DFT results

Compound  System  Functional  Remark  Nearest-neighbor distance d_NN of the projectile at 0.8 fs [Å]  Nearest-neighbor distance d_NN of the projectile at 5 fs [Å]  Nearest-neighbor distance d_NN of the projectile at 9.2 fs [Å]  Nearest-neighbor distance d_NN of the projectile at 13.5 fs [Å]  Nearest-neighbor distance d_NN of the projectile at 18.1 fs [Å]  Nearest-neighbor distance d_NN of the projectile at 22.9 fs [Å]
Si(100)-(2×1), with one F on each dimer atom  one impact of a neutral 50 eV Ar atom, incident along the normal, on a line that passes 1.28 Å from F 1.5 Å above the top and 1.26 Å from Si at the top, slab at 0 K, depths below the host's highest atom, negative above it  r2SCAN molecular dynamics  one trajectory, not a mean  3.24  2.65  2.12  1.71  1.68  2.05